Calculated properties

U2Mo2C3 (space group C2/m), wavelength: 633, thickness: 10 by DFT-PBEsol => lowest principal plasma energy 1.93 eV, principal plasma energy ratio ħω_p,mid/ħω_p,max 0.89, power reflection coefficient at 633 nm 56 %, LSPR quality factor −ε′/ε″ (λ = 633 nm) 0.00, perceptual lightness L* 79, a* (redness/greenness) 0.00
CoRhIrS4 (space group Imma) by r²SCAN+rVV10 => magnetic moment 0.0 μB/atom
LaMnB4 (space group Cmmm), (131) surface by DFT-r2SCAN => surface energy γ 1.7 J/m^2
barium digermanide (space group P-3m1), spin-orbit: if heavy by r²SCAN with the coupling to phonons => r2SCAN electronic specific heat coefficient γ, including any spin-orbit correction 0.79 mJ/(mol K²)
dibismuth triselenide (space group Fddd) by DFT-HSE06 => computed energy gap 1.0 eV [lab value: Bi2Se3 (tetradymite, R-3m): band gap 0.27 eV (298 K)]
LiCr(TeO3)2 (space group P3) by r²SCAN+U => frequency of the softest optical mode at the Brillouin-zone center 78 cm⁻¹
lithium azide (space group Pa-3) by DFT-r2SCAN => G-modulus 23 GPa, Young modulus 57 GPa
Ti6V4Fe19Si11 (space group P-4) by DFT-r2SCAN => ΔH_f -0.4 eV atom⁻¹